Simulation summary

DFT (r2SCAN) run on wurtzite GaN with Sr on 25% of the cation sites and Si on 25% of the cation sites, stress-free, one quasi-random Ga24Sr12Si12N48 cell, single domain (remark: the same calculation in r2SCAN+rVV10 missed its lab check) finished: d31 = -0.6 pm/V, d15 = -3.9 pm/V
DFT (r2SCAN) run on polar o-Hf0.75Zr0.25O2 with 12.5% of the cations replaced by Sc and 3.12% of the O sites left vacant as compensation, stress-free, one quasi-random Hf21Zr7Sc4O62 cell, single domain, axis 1 the long one and 3 along the polarization as counted from fluorite (remark: not checked against measurements) finished: d31 = 0.4 pm/V, d32 = -3.4 pm/V, d15 = 0.4 pm/V, d24 = 9.6 pm/V
DFT-PBEsol run on polar orthorhombic (Pca21) Hf0.5Zr0.5O2 with Tm on 12.5% of the cation sites and compensating vacancies on 3.12% of the O sites, stress-free, one quasi-random Hf14Zr14Tm4O62 cell, single domain, axis 1 the long one and 3 along the polarization as counted from fluorite (remark: not checked against measurements) finished: d31 = 3.2 pm/V, d32 = -3.6 pm/V, d15 = 4.5 pm/V, d24 = 11.6 pm/V